First-principles data

## La3Pt2NiZnSn2(010) surface (No. 38), 12.9 Å slab
HSEsol results
work function Φ: 2.64 eV

## NiAs-type MgTe (P63/mmc), Cr substituting for Mg, 1 in 24
DFT (r2SCAN) results
net spin magnetic moment per cell: 4 μ_B
largest local magnetic moment (spin contribution): 3.937 μ_B